DFT results

RPA, on RPBE's structures run on MnP-type PdSi(011), sites: 1 finished: H adsorption energy (RPA) = -0.58 eV
r2SCAN run on Hf7Cs2O15 (C2/m, No. 12) finished: volume per atom = 17.9 Å³/atom
r2SCAN run on MoCrAl3Si (C2) finished: largest atom-resolved magnetic moment = 2.64 Bohr magnetons, saturation magnetic polarisation J_s = 0.00 T, abs(P(E_F)) = 0.00 %, energy gain of the FM state over the most stable alternative spin configuration = -7 meV per magnetic atom
r2SCAN run on Ga2PtLa6(10-10) (P-62m, No. 189) finished: γ_surf = 0.83 J/m2
r²SCAN+rVV10 run on Ga4Zn11HgS16Cl4 (P-4, No. 81) finished: magnetization M = 0.00 μB/atom
r²SCAN+U run on Al2NiGeO6 (R3, No. 146) (remark: the magnetic order is undecided) finished: magnetization M = 0.00 μB/atom
HSE06+D3 run on Li5Cs2SbTe2 (I4/mmm, No. 139) finished: formation enthalpy = -1.06 eV per atom
r²SCAN+rVV10 run on Zn5Si28P4 (P2/m, No. 10) finished: formation enthalpy = -0.01 eV per atom
PBE0 run on Zr4HgSr23O32 (Amm2, No. 38) finished: volume per atom = 17.4 Å³/atom
r2SCAN run on AlZnIr2(110) (Fm-3m, No. 225), slab: large finished: r2SCAN-calculated fluorine adsorption energy ΔE_F = -0.73 eV
HSE06 run on RhInLi2F8 (P21212, No. 18) finished: calculated min. direct gap = 3.47 eV
r²SCAN+rVV10 run on SnRb2Br4 (Cmmm, No. 65) finished: formation enthalpy = -1.47 eV per atom
derived from HSE06, and from the study of doping limits (r²SCAN, against HSE06's band edges) run on MoGa2O6 (P42/mnm, No. 136) finished: doping-limit window width = 0.62 eV
r²SCAN+rVV10 run on ordered InSe0.5S0.5 (P3m1, No. 156) finished: volume per atom = 32.2 Å³/atom
DD-r²SCANH with spin-orbit coupling run on rocksalt CdS (Fm-3m, No. 225) finished: calculated electronic band gap = 1.50 eV; vs experimental value: CdS (hexagonal (greenockite)): band gap = 2.42 eV (direct)
r2SCAN run on Rh5KP3 (P4/nmm, No. 129) finished: bulk modulus B = 51 GPa
r2SCAN run on Ca3Mg8RuRh3 (I4/mmm), (101) surface finished: γ_surf = 0.92 J/m2
r2SCAN run on TiK2O3 (Cmcm, No. 63) finished: calculated min. direct gap = 3.98 eV
r2SCAN run on VTlO3 (P21/m, No. 11) finished: magnetization M = 0.00 μB/atom
RPBE run on CrP2 (C2/m), (20-1) surface finished: E_ads(O) from RPBE = 0.63 eV, E_ads(C) from RPBE = 2.74 eV, RPBE adsorption energy difference E_ads(C) − E_ads(O) = 2.11 eV
r²SCANh run on Be49C17N10 (F-43m, No. 216) finished: formation enthalpy = -0.57 eV per atom
r2SCAN run on CsLi3Pt8Al16 (R-3m) finished: magnetization M = 0.00 μB/atom
r2SCAN run on AgInW2O8 (P2/c) finished: high-frequency dielectric constant ε_∞ (r2SCAN) = 4.73
r²SCAN+rVV10 run on In20IrSb19 (I-4, No. 82) finished: shear modulus μ = 22 GPa, elastic modulus (E) = 57 GPa